Computed values

With r2SCAN, we obtain for an O atom (bonded to 2 In, 1 Ga and 1 Zn; 3.31 Å from the defect) at an O vacancy (charge +2; the missing O was bonded to 1 In, 1 Ga and 2 Zn; nearest metals Ga at 2.4 Å, In at 2.5 Å, Zn at 2.5 Å, Zn at 2.8 Å and Ga at 3.2 Å) in low-density amorphous InGaZnO4 (5.53 g/cm³) (remark: not checked against measurements; a learned potential made the glass; without the cell's charged background, about 0.2 eV higher per unit of positive charge; with the core hole its sign may differ) a ΔEB(O 1s, initial state) with respect to the pristine-film O average of 0.32 eV and an O 1s binding energy shift without final-state effects, relative to the same atom in the absence of the defect of 0.08 eV.